- ScIn3O6 (space group Pc): SCAN (remark: doubtful) hole conductivity effective mass (directional harmonic mean) 1.678 m_0